DFT results

According to PET-OMat-S (machine-learned potential), CsCl3 (space group R-3m) (remark: without LO-TO splitting) has a maximum zone-center phonon frequency (no LO-TO splitting) of 256 cm^-1.
At the r2SCAN level, Sn3SeTe2 (space group P-3m1) (-1% [0001] uniaxial strain) (remark: without LO-TO splitting) shows a maximum zone-center phonon frequency (no LO-TO splitting) of 142 cm^-1.
At the PET-OMat-S (machine-learned potential) level, RbOsF6 (space group R-3m) (remark: without LO-TO splitting) shows a maximum zone-center phonon frequency (no LO-TO splitting) of 627 cm^-1.
At the PBEsol level, Sc3YGaN5 (space group Imm2) (remark: without LO-TO splitting) shows a maximum zone-center phonon frequency (no LO-TO splitting) of 646 cm^-1.
According to PET-OMat-S (machine-learned potential), CaZn2Sn2 (space group I4/mmm) (remark: without LO-TO splitting) has a maximum zone-center phonon frequency (no LO-TO splitting) of 176 cm^-1.
According to PET-OMat-S (machine-learned potential), Mg4PdCu2 (space group R-3m) (remark: without LO-TO splitting) has a maximum zone-center phonon frequency (no LO-TO splitting) of 280 cm^-1.
At the r2SCAN level, Mg2NaAlSe4 (space group I-42m) (remark: without LO-TO splitting) shows a maximum zone-center phonon frequency (no LO-TO splitting) of 361 cm^-1.
At the SevenNet-l3i5 (machine-learned potential) level, NbNi3 (space group P63/mmc) (remark: without LO-TO splitting) shows a maximum zone-center phonon frequency (no LO-TO splitting) of 249 cm^-1.
At the PET-OMAD-S (machine-learned potential) level, Sc4In3S (space group Cmmm) (remark: without LO-TO splitting) shows a maximum zone-center phonon frequency (no LO-TO splitting) of 337 cm^-1.
According to PET-OMat-S+D3(BJ) (machine-learned potential), Ca4As2ClI (space group R-3m) (remark: without LO-TO splitting) has a maximum zone-center phonon frequency (no LO-TO splitting) of 242 cm^-1.
According to PBEsol, Pb4Zr3O10 (space group I4/mmm) (remark: without LO-TO splitting) has a maximum zone-center phonon frequency (no LO-TO splitting) of 733 cm^-1.
According to HSE06, Pb2TaO4 (space group I4/mmm) (remark: without LO-TO splitting) has a maximum zone-center phonon frequency (no LO-TO splitting) of 569 cm^-1.